{"compound": "MgLa2 intermetallic", "space_group": "Cmcm", "system": "(100) surface, t_film = 5.7 Å", "method": "r²SCAN+D4", "workfunction [eV]": 2.90}